First-principles data

an atom of chlorine replacing nickel at the coincidence interface joining the (110) face of NiAl to the (0001) face of ruthenium (Γ = 1/0.93 atoms/nm², 8:15 interface supercell, twisted by 30°, Ru lattice strained -0.2% and -2.2%) was studied in PBEsol (remark: the same calculation in r2SCAN missed its lab check; an idealized interface, with no sites tried inside the Ru; the conductor would break within itself first), where its Rice-Wang change in the work of separation per solute atom (negative if embrittling) (solute on the NiAl fracture surface) equals -2.66 eV. Within harmonic transition-state theory on r2SCAN+rVV10//rev-vdW-DF2, the reaction Ru(Me-amd)2* + H* → Ru(Me-amd)* + HMe-amd* on Ru/Si-terminated CsCl-type RuSi(110) (HMe-amd: N,N'-dimethylacetamidine, Me-amd: N,N'-dimethylacetamidinate) (remark: the same calculation in rev-vdW-DF2 missed its lab check on barriers; the barrier may be far too high, as the path may not begin at the reactant's lowest pose; DFT didn't follow the whole path) is found to have a log10 of the forward rate constant in s⁻¹ (200 °C, per site at unit coverages) of -11.1, a log10 of the forward rate constant in s⁻¹ (300 °C, per site at unit coverages) of -7.0, a log10 of the forward rate constant in s⁻¹ (400 °C, per site at unit coverages) of -4.1 and a log10 of the backward rate constant in s⁻¹ (300 °C, per site at unit coverages) of 0.5. An O atom (neighbours Ga at 1.88 Å (which has 4 O), Zn at 1.98 Å (4 O), Zn at 2.05 Å (3 O), In at 2.42 Å (5 O); 2.87 Å from the defect) at an O vacancy (charge +1; the missing O was bonded to 1 In and 3 Zn; nearest metals Zn at 1.9 Å, Zn at 2.1 Å, In at 2.1 Å, Zn at 2.5 Å and Ga at 3.3 Å) in InGaZnO4 in the amorphous phase was studied in r²SCAN (remark: not checked against measurements; a learned potential made the glass; it may ionize in a larger cell; this form is never the stable one in HSE06), where its isotropic ¹⁷O hyperfine coupling equals -138 MHz, its principal ¹⁷O hyperfine value (smallest in size) equals -130 MHz, its principal ¹⁷O hyperfine value (middle in size) equals -130 MHz and its principal ¹⁷O hyperfine value (largest in size) equals -154 MHz. Within RPBE, titanium boride (Ti3B4) (Immm) (remark: not checked against measurements) is found to have an electron-phonon coupling constant λ of 0.216, a transport electron-phonon coupling constant λ_tr (along a) of 0.250, a transport electron-phonon coupling constant λ_tr (along b) of 0.237, a transport electron-phonon coupling constant λ_tr (along c) of 0.222 and a logarithmic average phonon energy ω_log of 43.6 meV. The reaction N-H* + Ru(cymene)(chd) → N-Ru(cymene)(chd·H)* (Ru(cymene)(chd) = (1,3-cyclohexadiene)(p-cymene)ruthenium) at a full inhibitor layer of acetic acid (bound by AcOH + NH2* → C2H3O2* + NH3; 4.3 per nm²) on amorphous Si3N4 with 4.3 NH2 and 4.3 NH per 100 Å² of surface (supercell area of 1.16 nm²) was studied in r2SCAN+rVV10 (remark: a spectator ligand has slipped on or left its metal; one patch of a glass that a learned potential made; the slab has a lower form), where its reacting H-C distance at the transition state equals 1.74 Å, its reacting Ru-N distance at the transition state equals 2.32 Å, its reacting N-H distance at the transition state equals 1.40 Å and its reacting Ru-C distance at the transition state equals 2.16 Å. gaseous VO(OiPr)⁺ (doublet, cation of: isopropoxooxovanadium) was studied in ωB97X-D3(BJ), where its zero-point energy equals 2.775 eV. Within PBEsol (partly with r2SCAN force constants) + T-matrix and Boltzmann transport, B on Zn's site in wurtzite ZnO (P63mc) (charge +1, no free-carrier scattering, averaged over directions) (remark: the same calculation in r2SCAN missed its lab check on dopants that give free carriers; the defect's scattering is probably a little low) is found to have a lattice thermal conductivity at 300 K (1e17 defects/cm³) of 46.4 W/(m K), a lattice thermal conductivity at 300 K (1e18 defects/cm³) of 46.2 W/(m K), a lattice thermal conductivity at 300 K (1e19 defects/cm³) of 44.6 W/(m K), a lattice thermal conductivity at 300 K (1e20 defects/cm³) of 34.6 W/(m K) and a lattice thermal conductivity at 300 K (1e21 defects/cm³) of 15.0 W/(m K). the neutral complex [Ti(C6H5O3)(OH)3(H2O)] in water (distorted octahedral, singlet, ligand bound by 1 carbonyl O and 1 phenolic O; ligand, in any protonation state: maltolate) was studied in ωB97M-V/SMD//B3LYP-D4 with no outer waters, where its Wiberg bond order from Ti to the ligand's phenolic O equals 0.57, its Wiberg bond order from Ti to the ligand's carbonyl O equals 0.35, its lowest Wiberg bond order from Ti to hydroxide equals 0.91, its highest Wiberg bond order from Ti to hydroxide equals 0.94 and its Wiberg bond order from Ti to water equals 0.21. Ga(i) in zinc-blende gallium phosphide (charge 0, spin 1/2, about Cs symmetry, nucleus: Ga with 3 P at 2.38 to 2.62 Å and 4 Ga at 2.67 to 2.76 Å, part of the defect, 2.67 Å from the atom with the most spin) was studied in r2SCAN on HSE06 geometries (remark: this charge is never the stable one; the state is in doubt), where its net spin on the atom (in its Voronoi cell) equals 0.050 electrons. Within rev-vdW-DF2, Al(CH3)2ClI(a) → Al(CH3)ClI(a) + CH3(a) at the Al-terminated Al3Ti(110) surface (remark: this method missed its lab check; further bonds break past the saddle) is found to have an activation barrier from the adsorbed reactant of 1.09 eV. Within HSE06, interstitial Co in C (Fd-3m) (in the lowest form on its migration path) (remark: a rival form or path lies close; the same calculation in r2SCAN missed its lab check) is found to have a relaxation volume (charge 0) of 15.8 Å³. *CH2CHCH2 + *O → *CH2CCH2 + *OH on Ir(211) was studied in rev-vdW-DF2 (remark: a much lower path may exist), where its C-H distance in the transition state (breaking bond) equals 1.35 Å, its H-O distance in the transition state (forming bond) equals 1.27 Å, its magnitude of the transition state's imaginary frequency (rigid slab) equals 1451 cm-1, its net Bader charge on the adsorbate in the transition state equals -0.79 e and its zero-point correction to the forward barrier equals -0.16 eV. the gas-phase reaction [Ca(NH2)2]2 → 2 Ca(NH2)2 was studied in r2SCAN-D4//PBE0-D3(BJ) (remark: not checked against measurements), where its dissociation enthalpy at 298 K equals 292.6 kJ/mol. Within DD-r2SCAN, Cr(Ga) in zinc-blende gallium arsenide (F-43m) (total magnetic moment 3 μB for q = 0 and 4 μB for q = -1) (remark: such values missed their lab check) is found to have an emission width at 0 K (electron capture at charge 0) of 0.10 eV and an emission width at 0 K (hole capture at charge -1) of 0.11 eV. Within rev-vdW-DF2, Ti(N(CH3)2)2(HCl)NCl adsorbed on N/Ti-terminated TiN(100) is found to have a longest Ti-Cl bond length within the adsorbate of 2.75 Å and a Cl-H bond length within the adsorbate of 1.34 Å. the decomposition of surface-bound CH2 to surface-bound CH and hydrogen adatom on Ru(0001) was studied in harmonic transition-state theory on RPBE//rev-vdW-DF2, where its log10 of the forward rate constant in s⁻¹ (200 °C) equals 12.8, its log10 of the forward rate constant in s⁻¹ (300 °C) equals 12.9, its log10 of the forward rate constant in s⁻¹ (400 °C) equals 12.9 and its log10 of the backward rate constant in s⁻¹ (300 °C, per site at unit coverages) equals 7.7. Within r2SCAN+rVV10, bis(1-dimethylamino-2-methyl-2-propoxo)tin adsorbed on hydroxylated α-Al2O3(0001), with 15.3 bridging OH per nm² (molecular adsorption, coverage 0.73 nm⁻²) (remark: partly dissociated, with a bond stretched by over 18%) is found to have a deformation energy of the surface of 0.51 eV, a deformation energy of the adsorbate of 1.54 eV, an interaction energy of the deformed adsorbate and surface of -3.39 eV and a nonlocal dispersion term of the adsorption energy of -0.96 eV. Within r2SCAN+rVV10, single Bi atom on freestanding pristine monolayer 1T-PtS2 (at the relaxed adatom position) is found to have a Bader charge of Bi of 0.85 e, a Hirshfeld moment of Bi of 0.54 μB, a net spin moment of 1 μB, a shortest Bi-S distance of 2.50 Å and a shortest Bi-Pt distance of 2.71 Å. SiI3N(CH3)2(a) → N(CH3)2(a) + SiI3(a) at the Si-terminated Mo3Si(110) surface was studied in optB88-vdW//rev-vdW-DF2 (remark: not checked against measurements; an adsorbate has partly split), where its reaction energy (each species adsorbed separately) equals -1.13 eV. Within rev-vdW-DF2, diffusion of subsurface H toward the stepped Mo(321) surface (6 H adatoms per cell (10.8 nm⁻²), the most weakly bound one resurfacing from its preferred site at most 2.15 Å deep to its preferred surface site while the rest remain adsorbed) (remark: not checked against measurements; a lower route may have been missed) is found to have an overall barrier (without zero-point energy) of 0.26 eV, a zero-point correction to the barrier of -0.03 eV and a rate prefactor (300 °C) of 1e+13 s⁻¹. Within ωB97M-V//ωB97X-D3(BJ), the gas-phase dissociative electron attachment e⁻ + Ru(EtCp)(CO)2 → Ru(CO)2⁻ + EtCp (remark: not checked against measurements) is found to have a thermochemical threshold energy at 0 K of 2.99 eV. Within HSE06 (partly with r2SCAN force constants) + T-matrix and Boltzmann transport, Ge(Be) in bromellite (beryllium oxide) (charge state +2, free-carrier scattering neglected, defect concentration 1 × 10²⁰ cm⁻³, directionally averaged) (remark: the same calculation in r2SCAN missed its lab check on dopants that give free carriers; the defect's scattering is probably a little low) is found to have a reduction of the lattice thermal conductivity at 300 K of 59 % and an added thermal resistivity at 300 K of 3.7 m K/kW. Tricarbonyl(trimethylenemethane)ruthenium adsorbed on a full inhibitor layer of 3-hexyne (bound by hexyne + H* → C6H11*; 2.7 per nm²) on amorphous MoO3 surface bearing 4.1 OH groups per square nanometer, a model of the native oxide on Mo metal (supercell area of 1.46 nm²) was studied in rev-vdW-DF2//r2SCAN+rVV10 (remark: not checked against measurements; one patch of a glass that a learned potential made), where its molecular adsorption energy (negative if bound) equals -0.47 eV. Within B2GP-PLYP-D3(BJ)//ωB97X-D3(BJ), dissociative electron capture by gaseous HfHF3 to give HfF3⁻ and atomic hydrogen (remark: not checked against measurements) is found to have a thermochemical threshold energy at 0 K of 2.09 eV. Within binary-encounter-Bethe (BEB) theory on Hartree-Fock orbitals with an ωB97M-V threshold, gaseous N2H (name: diazenyl radical) is found to have a peak total electron-impact ionization cross section of 3.43 Å². the surface reaction cyclo[CCHCHCHCH]* → cyclo[CCCHCHCH]* + H* over the Si-terminated (10-12) plane of TaSi2 was studied in harmonic transition-state theory on rev-vdW-DF2 (remark: this method missed its lab check on barriers), where its log10 of the forward rate constant in s⁻¹ (200 °C) equals 4.9, its log10 of the forward rate constant in s⁻¹ (300 °C) equals 6.4 and its log10 of the forward rate constant in s⁻¹ (400 °C) equals 7.4. The Si(Zr)–F(O) complex in monoclinic zirconia (P2_1/c) (charge -1, at a 4-fold site of O, C1 symmetry, atom: the defect's F, with 3 Zr, 3 O and 1 Si as neighbours) was studied in r²SCAN, where its on-site force constant (stiffest axis, with all other atoms held) equals 9.90 eV/Å², its on-site force constant (middle axis, with all other atoms held) equals 8.59 eV/Å² and its on-site force constant (softest axis, with all other atoms held) equals 6.74 eV/Å². Within HSE06, a single Co atom adsorbed on a suspended h-BN monolayer (remark: a hybrid suits the metal reservoir poorly; not checked against measurements) is found to have a formation energy when neutral (from hcp Co) of 3.27 eV. C(i) in rhombohedral barium titanate (under the most favourable growth conditions for the dopant, Δμ_C = 0 eV relative to the elemental phase) was studied in r2SCAN with HSE06 band edges (remark: a lower state may be missing; not checked against measurements), where its formation energy with Fermi level at valence band top (charge +4) equals -6.05 eV, its formation energy with Fermi level at valence band top (charge +3) equals -3.27 eV, its formation energy with Fermi level at valence band top (charge +2) equals -0.82 eV, its formation energy with Fermi level at valence band top (charge +1) equals 2.85 eV, its formation energy with Fermi level at valence band top (charge 0) equals 5.38 eV and its formation energy with Fermi level at valence band top (charge -1) equals 8.44 eV. the reaction Ni(EtCp)2(g) + Al(CH3)3(g) → NiAl(s) + 2 cyclo[C(CHCH3)CHCHCHCH](g) + 3/8 CH3CCH(g) + H2(g) + 15/8 CH4(g) was studied in ωB97M-V with measured sublimation enthalpies and rev-vdW-DF2's formation energy of the solid (remark: this method missed its lab check), where its reaction enthalpy at 298 K equals 0.26 eV. interstitial H near the interface of SiO2 on the polar faces of 4H-SiC (1.5 Å into the amorphous SiO2 from interface 2, the C face, (000-1), of 4H-SiC against SiO2, bonded to 2 O at charge +1, bonded to 1 O at charge -1, Fermi level at the VBM of 4H-SiC, against H2 molecules) was studied in HSE06 (remark: one site in one model; not checked against measurements), where its formation energy (charge +1) equals -1.03 eV. Within r2SCAN+rVV10, the removal of one surface atom as H2O(g) on surface-fluorinated beta-Ga2O3(010) with a rearranged structure and terminal and bridging F, after adsorption of 2.9 × 10¹⁴ HF molecules/cm² (cell area 1.37 nm²) (remark: not checked against measurements; a rebuilt layer, which a real surface needn't reach; an upper bound) is found to have a removal energy (at the easiest site found, with any ligands taken from the surface) of 1.65 eV.